MgHf₂C (P6₃/mmc), neutral Hf vacancy (V_Hf), 32-atom cell, from the pure elements; r2SCAN meta-GGA; defect formation enthalpy ΔHf 4.4 eV
YbAl₂Ge₂ (P-3m1), neutral native Al interstitial (Alᵢ), 30-atom cell, from the pure elements; r2SCAN-L (remark: doubtful: it includes the strain energy of another functional's geometry); defect formation enthalpy ΔHf 2.1 eV
Mg₄Ta₃TiN₈ (R-3m), neutral Mg vacancy (V_Mg) (site 2 of 2), 32-atom cell, from the pure elements; r2SCAN+SOC (remark: doubtful: it includes the strain energy of another functional's geometry); defect formation enthalpy ΔHf 2.1 eV
Y3Zr2N4 (P-3m1), neutral Zr vacancy, 36-atom cell, from the pure elements; r2SCAN+D3(BJ)-ATM; defect formation enthalpy ΔHf 4.9 eV
CaPt₃B (P-6m2), neutral Pt vacancy (V_Pt), 30-atom cell, from the pure elements; r2SCAN meta-GGA; defect formation enthalpy ΔHf 2.3 eV
Sr₂Pt₃PdSi₄ (P-4m2), neutral Pd antisite on the Si site (Pd_Si) (site 1 of 3), 30-atom cell, from the pure elements; r2SCAN meta-GGA; defect formation enthalpy ΔHf 0.7 eV
Ca₂Pt₃NiSi₄ (P-4m2), neutral Si vacancy (V_Si) (site 3 of 3), 30-atom cell, from the pure elements; HSE06 hybrid DFT (remark: doubtful: it includes the strain energy of another functional's geometry); defect formation enthalpy ΔHf 2.0 eV
Fe₄CoGe₂ (R-3m), neutral Co antisite on the Fe site (Co_Fe) (next to 3 Co, 7 Fe and 4 Ge), 28-atom cell, from the pure elements; MACE-MPA-0 (machine-learned potential); defect formation enthalpy ΔHf -0.1 eV
Ca₂Pt₄ZnSn₃ (P-4m2), neutral native Pt interstitial (Ptᵢ), 30-atom cell, from the pure elements; r2SCAN meta-GGA; defect formation enthalpy ΔHf 0.6 eV
Rb₂K₂OBr₂ (I4/mmm), neutral native K interstitial (Kᵢ), 35-atom cell, from the pure elements; r2SCAN+D3(BJ)-ATM (remark: doubtful); defect formation enthalpy ΔHf 1.6 eV
Sn₃Sb₄ (P-43m), neutral Sn vacancy (V_Sn), 28-atom cell, Sb-rich; MACE-MPA-0 (machine-learned potential); defect formation enthalpy ΔHf 0.6 eV
Pb₃SnS₄ (Amm2), neutral S antisite on the Pb site (S_Pb) (site 1 of 2), 24-atom cell, from the pure elements; r2SCAN+rVV10; defect formation enthalpy ΔHf 2.8 eV
Ca3CrN3 (Cmcm), neutral Ca vacancy (site 1 of 2), 28-atom cell, from the pure elements; r2SCAN+rVV10 (remark: doubtful: it includes the strain energy of another functional's geometry); defect formation enthalpy ΔHf 2.0 eV
ScCu4P2 (P42/mnm), neutral Cu vacancy, 28-atom cell, from the pure elements; PET-OMat-S (machine-learned potential); defect formation enthalpy ΔHf 0.3 eV
Zr₄AuSnC₂ (P-6m2), neutral H interstitial defect (Hᵢ), 32-atom cell, from the pure elements; HSE06 hybrid DFT (remark: doubtful: it includes the strain energy of another functional's geometry); defect formation enthalpy ΔHf 0.3 eV
La₂AgAl₇ (P-4m2), neutral Al vacancy (V_Al) (site 3 of 5), 40-atom cell, from the pure elements; PET-OMAD-S (machine-learned potential); defect formation enthalpy ΔHf 0.5 eV